Computed values

Mg2ThS4 (#62) by r2SCAN -> magnetization M 0.00 μB per atom
Ta2Nb2Pb2C3 (#164) by r2SCAN -> magnetization M 0.00 μB per atom
Fe8AuAl (P4/mmm) by r2SCAN (remark: the magnetic order is undecided) -> magnetization M 2.12 μB per atom
BaC6 (P63/mmc) by r2SCAN -> magnetization M 0.00 μB per atom
Y2Zr5O13 (#146) by r2SCAN -> magnetization M 0.00 μB per atom
NaCaSn3GeAs4 (R-3m) by r2SCAN+rVV10 -> magnetization M 0.00 μB per atom
SrCuSF (#129) by r2SCAN -> magnetization M 0.00 μB per atom
ScB4 (#127) by r2SCAN -> magnetization M 0.00 μB per atom